- MgSe (space group Pm-3n): HSE06 hybrid DFT theoretical band gap 3.4 eV [experiment: MgSe (zinc blende, F-43m): band gap 4.05 eV (300 K)]
- CGa3Nb2Zr3 (space group P6_3/mcm): r2SCAN meta-GGA theoretical band gap 0.0 eV
- CuO3V(20-1) (space group C2/m): r2SCAN meta-GGA ionization energy 5.5 eV
- Ag2CdGeS4 (space group Pc): HSEsol heat of formation -0.4 eV atom⁻¹
- GdZr7O15F (space group P1): HSE06 hybrid DFT theoretical band gap 5.3 eV
- Lu8O11 (space group Cc), (011) surface: r2SCAN meta-GGA γ_surf 1.1 J m⁻²
- BaHf2N4Ti (space group R-3m): r2SCAN meta-GGA site magnetic moment (max.) 0.23 μB, magnetic polarization J 0.04 T, Fermi-level spin polarization magnitude 6 %
- HoNaSe2 (space group R-3m): r2SCAN+rVV10 bulk elastic modulus 45 GPa
- Cu2AuZn3 (space group Immm), (132) surface: r2SCAN meta-GGA γ_surf 1.1 J m⁻²
- BaGeNiO (space group P4/nmm): r2SCAN+rVV10 (remark: the magnetic order is undecided) site magnetic moment (max.) 0.09 μB, magnetic polarization J 0.02 T, Fermi-level spin polarization magnitude 9 %, E(lowest non-FM order) − E(FM) 1 meV per magnetic atom
- Si11Y16Zn (space group P-4): r2SCAN meta-GGA theoretical band gap 0.0 eV
- MgMnSi (space group P4/nmm): r2SCAN meta-GGA net magnetic moment μ 0.0 μB per atom
- Al6BiLiO32V8 (space group R3): r2SCAN+rVV10 density ρ 3.71 g/cm3, decomposition energy (negative if stable) 169 meV per atom, cohesive energy (E_coh) 5.82 eV atom⁻¹
- Bi4CrWO12 (space group C2): r2SCAN+U density ρ 8.21 g/cm3, decomposition energy (negative if stable) 40 meV per atom
- La3CuS5 (space group Pnma), neutral S vacancy: r2SCAN meta-GGA ΔM_tot per vacancy 0.00 μB
- AlNiSi(100) (space group F-43m), no spin: r2SCAN meta-GGA γ_surf 2.1 J m⁻²